Q: What does CCSD(T)//ωB97X-D3(BJ) give for the CH3CFCH3⁺ + H + 2e⁻ channel in electron ionization of gaseous CH3CHFCH3 (parent molecule: 2-fluoropropane)?
A: The minimum energy thermochemically required for the reaction at 0 K is 11.30 eV.

Task: estimate the B2GP-PLYP-D3(BJ)//ωB97X-D3(BJ) result for the gas-phase dissociative electron attachment e⁻ + Au(PMe3) → Au⁻ + PMe3 (remark: not checked against measurements).
Answer: minimum energy thermochemically required for the reaction at 0 K -0.66 eV

Q: What does r²SCAN-D4//ωB97X-D3(BJ) give for the gas-phase dissociative ionization e⁻ + Re(O)H → ReO + H⁺ + 2 e⁻ (remark: not checked against measurements; a ground state's spin is unsure; lacks the spin-orbit correction)?
A: The minimum energy thermochemically required for the reaction at 0 K is 16.85 eV.

Q: What does PBE0-D3(BJ)//ωB97X-D3(BJ) give for the gas-phase DEA reaction e⁻ + RhCl → Rh + Cl⁻ (remark: not checked against measurements; a ground state's spin is unsure; an atom's spin-orbit lowering may be too small)?
A: The minimum energy thermochemically required for the reaction at 0 K is -0.01 eV.